Simulation summary

| crystal | space group | expt. | functional | result |
|---|---|---|---|---|
| YbMg | Pm-3m | - | r2SCAN | heat of formation -0.10 eV per atom |
| C8H20Br2CoO6 | No. 2 | - | HSE06 | theoretical energy band gap 4.62 eV |
| Sc3Ru3GeP2 | No. 189 | - | r2SCAN | scandium 3d occupation number per atom 1.9; occupied Sc 3d band center relative to the Fermi level -2.68 eV; ruthenium 4d occupation number per atom 7.5; occupied Ru 4d band center relative to the Fermi level -2.49 eV; germanium 4s occupation number per atom 1.3; occupied Ge 4s band center relative to the Fermi level -9.99 eV |
| V4Cr2C3S3 | No. 15 | - | r2SCAN | density of states at the Fermi level 0.15 per eV per atom |
| ScV6Ge6 | No. 191 | - | r2SCAN | ρλ along the worst axis 46.0 ×10⁻¹⁶ Ω m² |
| LaPd3Si2 | No. 12 | - | r2SCAN | heat of formation -0.90 eV per atom |
| Sc2NiPd | P4/mmm | - | r2SCAN | λ_dip (reflectance) 440 nm; reflectance at the dip minimum 31 % |
| C8H12Br2O4 | No. 14 | - | r2SCAN+rVV10 shifted to the HSE06 gap | n∞ 1.65; high-frequency dielectric constant 2.71; real refractive index (589 nm) 1.67; birefringence in the long-wavelength limit 0.102; optical birefringence at 589 nm 0.112; Abbe value 48 |
| Cr2MnCo | No. 47 | - | r2SCAN | average QTAIM atomic volume of Cr 11.9 Å^3; average QTAIM atomic volume of Mn 11.9 Å^3; average QTAIM atomic volume of Co 13.6 Å^3 |
| CuNiF4 | No. 7 | - | r2SCAN+U | me* 12.00 m₀ |
| SrIn4Ga2 | No. 65 | - | r2SCAN | interband imaginary permittivity ε″ at 3 eV 12; interband imaginary permittivity ε″ at 5 eV 2.3 |
| KHg(CN)2Cl·H2O | No. 62 | density = 3.15 g/cm³ | r2SCAN+rVV10 | energy above the hull (EAH) 298 meV atom⁻¹; cohesive energy of the solid 4.06 eV per atom; mass per unit volume 3.37 g/cm^3; spin-orbit-corrected formation energy per atom -0.511 eV per atom |